DFT results

hexagonal IrGa2 (#189), Ga-site In (12-fold site), 1 out of 18 by vdW-DF-cx (remark: doubtful: it includes the strain energy of another functional's geometry) -> substitution energy 0.93 eV
L12 Pt3Sn (#221), Sn-site Mo, 1 out of 8 by DFT (LDA) (remark: doubtful: it includes the strain energy of another functional's geometry) -> substitution energy 1.37 eV
CrB-type NbB (#63), Nb-site Pt, 1 out of 14 by DFT-HSE06 -> substitution energy 2.54 eV
wurtzite-derived Zn2PN3, P-site Co, 1 out of 6 by DFT-r2SCAN -> substitution energy 4.78 eV